First-principles data

At the DFT-r2SCAN level, a neutral Ga-on-Mg antisite (13-fold site) in Mg6CuGa2 (space group P-62m) (27-atom cell) shows an average nearest-neighbor outward relaxation at the defect site of -0.029 angstrom and a largest host-atom relaxation distance of 0.053 angstrom.
According to DFT-r2SCAN, a neutral missing Al atom in Pd₅Al₂ (space group P1̄, #2) (28-atom cell) has an average nearest-neighbor outward relaxation at the defect site of -0.024 angstrom and a largest host-atom relaxation distance of 0.105 angstrom.